First-principles data

CsK3Pd2Cl8 (Fmmm); PET-OMAD-S (machine-learned potential); ΔEf: -1.4 eV/atom
Ca2SbBr (P-6m2), (11-20) surface plane, thickness t = 7.9 Å; AM05; electron affinity (EA): 2.1 eV
Ga2NP (P3m1), (11-20) surface, 3.5 Å film; r²SCAN; electron affinity (EA): 3.1 eV
ordered GeSe0.75Te0.25 (Cmc2_1), two-dimensional (2D) nanosheet, layer number N = 1; LAK (remark: doubtful); electron affinity (EA): 3.2 eV
In2Al2N3As (Cm), (010) surface, 8.8 Å film; GGA-PBEsol; surface energy: 0.9 J/m2
GaAs; LDA (remark: doubtful: it includes the strain energy of another functional's geometry); ΔEf: -0.3 eV/atom [observed: formation enthalpy = -17 kcal/mol (298 K)]
MgO, (110) surface plane, thickness t = 15.0 Å; MS2; electron affinity (EA): 2.4 eV [observed: MgO (Fm-3m): electron affinity = 1.2 eV]
SnSi2 (I-4m2), (100) surface, 8.2 Å film, hydrogen-capped; GLLB-SC; theoretical minimum vertical band gap: 1.387 eV
TaVAs2Br2, two-dimensional (2D) nanosheet; optB86b-vdW (remark: doubtful); work function: 4.1 eV
AlInAsSb (R3m), Sn_In, 1 out of 7; PET-OMat-S (machine-learned potential); ΔE_sub: 0.5 eV
2H-GaAgO2 (P6_3/mmc), neutral V_Ga, 32-atom cell, μi = μi(pure element); GGA-PBE; energy of formation: 7.8 eV
WTaS2Se2 (P-6m2); PBE+D3(BJ); single-crystal elastic constant C44: 15.84 GPa; νH: 0.233